{"formula": "Ti₄ON", "sg": "I4₁md", "case": "neutral vacancy on the nitrogen sublattice", "xc": "r²SCAN", "vacancy-induced Δμ_tot [Bohr magnetons]": 0.00}
{"formula": "Dy₃Ni₃Cu(021) surface", "sg": "Cmcm", "xc": "the study of adsorption in HSE06 (starting from r²SCAN's structures)", "ΔE_H* (HSE06) [eV]": -0.82, "energy of adsorption of CH₃ from the Heyd–Scuseria–Ernzerhof (HSE06) functional [eV]": 0.09, "HSE06 adsorption energy difference E_ads(H) − E_ads(CH₃) [eV]": -0.91}
{"formula": "KBaPdTaO6", "sg": "R3m", "xc": "r²SCAN+rVV10", "theoretical smallest direct gap [eV]": 0.59}
{"formula": "Ta2O5", "sg": "C2/m", "xc": "r²SCAN", "average surface energy of the equilibrium crystal shape [J/m2]": 0.80, "dominant facet family's share of the equilibrium crystal shape (ECS) area [%]": 45, "flatness of the crystal's equilibrium form": 2.14, "crystal elongation from the Wulff construction": 1.33, "sphericity of the equilibrium crystal shape": 0.77, "energy of formation for a particle 5 nanometres in size [eV atom⁻¹]": -2.948}
{"formula": "In3AlO6", "sg": "R3", "xc": "r²SCAN", "net magnetization [μ_B/atom]": 0.0}
{"formula": "Ca₈Mg₇Ge₉O₃₂", "sg": "P1", "xc": "r²SCAN", "modulus of elasticity in shear [GPa]": 51, "modulus of elasticity in tension [GPa]": 131}
{"formula": "GaTiTe", "sg": "P4/nmm", "xc": "r²SCAN", "heat of formation [eV atom⁻¹]": -0.5}
{"formula": "LiHg22Cd8CmS32", "sg": "P-42m", "xc": "HSE", "theoretical bandgap energy [eV]": 1.1}
{"formula": "CuHgBe5AlTe8", "sg": "P-42m", "xc": "r²SCAN", "bulk elastic modulus [GPa]": 56}
{"formula": "Li₂W₂O₇", "sg": "P1̄", "xc": "r²SCAN", "modulus of elasticity in shear [GPa]": 30, "modulus of elasticity in tension [GPa]": 77}
{"formula": "Cu₉Ta₈O₂₄(112̄) surface", "sg": "C2/m", "xc": "r²SCAN", "specific surface energy [J/m2]": 0.8}
{"formula": "Zn2Be2SeS3", "sg": "P21", "xc": "r²SCAN+rVV10", "net magnetization [μ_B/atom]": 0.0}
{"formula": "ThRu₂Si₂(103) surface", "sg": "I4/mmm", "xc": "r²SCAN+rVV10", "specific surface energy [J/m2]": 2.1}
{"formula": "Na2Ti2O5", "sg": "Ima2", "xc": "r²SCAN", "volume [Å3/atom]": 12}
{"formula": "NiCoO₂", "sg": "R3̄m", "xc": "r²SCAN", "heat of formation [eV atom⁻¹]": -1.1}
{"formula": "Ta8Sn3N4", "sg": "P-3", "xc": "r²SCAN", "net magnetization [μ_B/atom]": 0.0}